First-principles data

Within r2SCAN-D4//ωB97X-D3(BJ), the gas-phase ion-pair formation e⁻ + CuH → Cu⁺ + H⁻ + e⁻ (remark: not checked against measurements) is found to have a thermochemical threshold at 0 K of 10.39 eV.
The reaction PhCOOH → C7H5O2* + H* (by O-H scission; PhCOOH = benzoic acid) on clean Cu(111) surface (0.88 nm² supercell, gas pressure 10 Pa) was studied in transition-state theory on r2SCAN+rVV10 (remark: this method missed its lab check on sticking probabilities; assumes that the H is carried off), where its common logarithm of the net per-site reaction rate in s⁻¹ at 150 °C, competition from other reactions ignored equals 4.1, its common logarithm of the net per-site reaction rate in s⁻¹ at 250 °C, competition from other reactions ignored equals 3.5, its common logarithm of the net per-site reaction rate in s⁻¹ at 350 °C, competition from other reactions ignored equals 2.9 and its common logarithm of the net per-site reaction rate in s⁻¹ at 450 °C, competition from other reactions ignored equals 2.5.